Computed values

DFT (r2SCAN) gives the (100) surface of tetragonal Ba₆CaMg (#139) (12.7 Å thick layer) an E_vac − E_F of 2.39 eV. DFT (r2SCAN) predicts that Zr4FeCu3 (P4/mmm) has a density of states within about 0.2 eV of the Fermi energy of 0.705 states/eV per atom, a degree of spin polarisation around E_F of -9.39 % and a maximum local spin moment of 1.837 μ_B. hybrid DFT (HSE06) predicts that a neutral Sn-on-Ge antisite (next to 3 Si and 1 Sn) in Sn2Si4C3Ge3 (P1) (24-atom cell, from the pure elements) (remark: doubtful: it includes the strain energy of another functional's geometry) has a defect formation energy of 1.04 eV. DFT-PBEsol gives monoclinic RbTl₂ClBr₂ (#8) a transverse sound velocity v_t of the polycrystalline aggregate of 1.164 km/s and a Debye temperature Θ_D from the average sound velocity of 118.5 K.